{"formula": "NaC3H2O3N3·H2O", "sg": "P-1", "case": "p-type carriers", "xc": "HSE06 + spin-orbit coupling", "remark": "The holes are so heavy that they may hop rather than move in bands, which the calculation assumes", "900 K Seebeck coefficient when doped to 1e+18 carriers per cubic centimeter [μV/K]": 821, "900 K Seebeck coefficient when doped to 1e+19 carriers per cubic centimeter [μV/K]": 623, "900 K Seebeck coefficient when doped to 1e+20 carriers per cubic centimeter [μV/K]": 424, "900 K Seebeck coefficient when doped to 1e+21 carriers per cubic centimeter [μV/K]": 223}
{"formula": "TiP2 (titanium diphosphide)", "sg": "Pnma", "case": "p-type carriers", "xc": "r2SCAN + spin-orbit coupling", "remark": "The undoped crystal's own electrons and holes change the coefficient by 10 μV/K or more up to 10²¹ per cm³ at 300 K, up to 10²¹ at 600 K and up to 10²¹ at 900 K, and the second set's often at heavier doping and lower temperature too. Those values, of which some even have their sign reversed, hang on the overlap, and on giving electrons and holes the same relaxation time. r2SCAN can close a real gap", "900 K Seebeck coefficient when doped to 1e+21 carriers per cubic centimeter [μV/K]": -11}
{"formula": "BaCaAlF7", "sg": "P2/c", "case": "electrons", "xc": "r2SCAN + spin-orbit coupling", "900 K Seebeck coefficient when doped to 1e+18 carriers per cubic centimeter [μV/K]": -554, "900 K Seebeck coefficient when doped to 1e+19 carriers per cubic centimeter [μV/K]": -357, "900 K Seebeck coefficient when doped to 1e+20 carriers per cubic centimeter [μV/K]": -171}
{"formula": "GaC4N2H4Cl3", "sg": "C2/c", "case": "p-type carriers", "xc": "HSE06 + spin-orbit coupling", "900 K Seebeck coefficient when doped to 1e+18 carriers per cubic centimeter [μV/K]": 837, "900 K Seebeck coefficient when doped to 1e+19 carriers per cubic centimeter [μV/K]": 639, "900 K Seebeck coefficient when doped to 1e+20 carriers per cubic centimeter [μV/K]": 440, "900 K Seebeck coefficient when doped to 1e+21 carriers per cubic centimeter [μV/K]": 242}
{"formula": "Ba4VN4", "sg": "P-1", "case": "holes", "xc": "r2SCAN + spin-orbit coupling", "remark": "The undoped crystal's own electrons and holes change the coefficient by 10 μV/K or more up to 10¹⁹ per cm³ at 300 K, up to 10²⁰ at 600 K and up to 10²⁰ at 900 K, and the second set's often at heavier doping and lower temperature too. Those values, of which some even have their sign reversed, hang on the gap, and on giving electrons and holes the same relaxation time. r2SCAN usually makes a gap too narrow. HSE06 gives these bands a gap of 0.36 eV", "900 K Seebeck coefficient when doped to 1e+18 carriers per cubic centimeter [μV/K]": -11, "900 K Seebeck coefficient when doped to 1e+19 carriers per cubic centimeter [μV/K]": -5}
{"formula": "Sr2SnO2Se2", "sg": "C2/m", "case": "p-type carriers", "xc": "HSE06 + spin-orbit coupling", "900 K Seebeck coefficient when doped to 1e+18 carriers per cubic centimeter [μV/K]": 748, "900 K Seebeck coefficient when doped to 1e+19 carriers per cubic centimeter [μV/K]": 550, "900 K Seebeck coefficient when doped to 1e+20 carriers per cubic centimeter [μV/K]": 352, "900 K Seebeck coefficient when doped to 1e+21 carriers per cubic centimeter [μV/K]": 159}
{"formula": "Nd4Cu2O7", "sg": "C2/m", "case": "p-type carriers", "xc": "HSE06", "900 K Seebeck coefficient when doped to 1e+18 carriers per cubic centimeter [μV/K]": 788, "900 K Seebeck coefficient when doped to 1e+19 carriers per cubic centimeter [μV/K]": 589, "900 K Seebeck coefficient when doped to 1e+20 carriers per cubic centimeter [μV/K]": 390, "900 K Seebeck coefficient when doped to 1e+21 carriers per cubic centimeter [μV/K]": 186}
{"formula": "Ba2SnS3F2", "sg": "Pnma", "case": "p-type carriers", "xc": "r2SCAN + spin-orbit coupling", "900 K Seebeck coefficient when doped to 1e+18 carriers per cubic centimeter [μV/K]": 774, "900 K Seebeck coefficient when doped to 1e+19 carriers per cubic centimeter [μV/K]": 576, "900 K Seebeck coefficient when doped to 1e+20 carriers per cubic centimeter [μV/K]": 379, "900 K Seebeck coefficient when doped to 1e+21 carriers per cubic centimeter [μV/K]": 191}
{"formula": "4H-Ge", "sg": "P63/mmc", "case": "holes", "xc": "HSE06 + spin-orbit coupling", "900 K Seebeck coefficient when doped to 1e+18 carriers per cubic centimeter [μV/K]": -46, "900 K Seebeck coefficient when doped to 1e+19 carriers per cubic centimeter [μV/K]": 325, "900 K Seebeck coefficient when doped to 1e+20 carriers per cubic centimeter [μV/K]": 178}
{"formula": "MgP4O11 (magnesium ultraphosphate)", "sg": "P2_1/c", "case": "n-type carriers", "xc": "HSE06 + spin-orbit coupling", "900 K Seebeck coefficient when doped to 1e+18 carriers per cubic centimeter [μV/K]": -559, "900 K Seebeck coefficient when doped to 1e+19 carriers per cubic centimeter [μV/K]": -361, "900 K Seebeck coefficient when doped to 1e+20 carriers per cubic centimeter [μV/K]": -174}
{"formula": "ZnS (zinc(II) sulfide)", "sg": "P3m1", "case": "p-type carriers", "xc": "r2SCAN + spin-orbit coupling", "900 K Seebeck coefficient when doped to 1e+18 carriers per cubic centimeter [μV/K]": 727, "900 K Seebeck coefficient when doped to 1e+19 carriers per cubic centimeter [μV/K]": 529, "900 K Seebeck coefficient when doped to 1e+20 carriers per cubic centimeter [μV/K]": 333, "900 K Seebeck coefficient when doped to 1e+21 carriers per cubic centimeter [μV/K]": 154}
{"formula": "CaAuScSe3", "sg": "P2_1/m", "case": "p-type carriers", "xc": "HSE06 + spin-orbit coupling", "900 K Seebeck coefficient when doped to 1e+18 carriers per cubic centimeter [μV/K]": 8}
{"formula": "Pb2(C2O4)Cl2", "sg": "C2/m", "case": "p-type carriers", "xc": "HSE06 + spin-orbit coupling", "900 K Seebeck coefficient when doped to 1e+18 carriers per cubic centimeter [μV/K]": 812, "900 K Seebeck coefficient when doped to 1e+19 carriers per cubic centimeter [μV/K]": 614, "900 K Seebeck coefficient when doped to 1e+20 carriers per cubic centimeter [μV/K]": 416, "900 K Seebeck coefficient when doped to 1e+21 carriers per cubic centimeter [μV/K]": 219}
{"formula": "PrPt2", "sg": "Fd-3m", "case": "electrons", "xc": "HSE06", "900 K Seebeck coefficient when doped to 1e+18 carriers per cubic centimeter [μV/K]": 24, "900 K Seebeck coefficient when doped to 1e+19 carriers per cubic centimeter [μV/K]": 24, "900 K Seebeck coefficient when doped to 1e+20 carriers per cubic centimeter [μV/K]": 23, "900 K Seebeck coefficient when doped to 1e+21 carriers per cubic centimeter [μV/K]": 17}
{"formula": "CuAlBr4 (cuprous aluminum tetrabromide)", "sg": "P-42c", "case": "p-type carriers", "xc": "HSE06 + spin-orbit coupling", "900 K Seebeck coefficient when doped to 1e+18 carriers per cubic centimeter [μV/K]": 832, "900 K Seebeck coefficient when doped to 1e+19 carriers per cubic centimeter [μV/K]": 634, "900 K Seebeck coefficient when doped to 1e+20 carriers per cubic centimeter [μV/K]": 436, "900 K Seebeck coefficient when doped to 1e+21 carriers per cubic centimeter [μV/K]": 243}
{"formula": "Bi3SbTe6", "sg": "R-3m", "case": "p-type carriers", "xc": "HSE06 + spin-orbit coupling", "900 K Seebeck coefficient when doped to 1e+18 carriers per cubic centimeter [μV/K]": 14}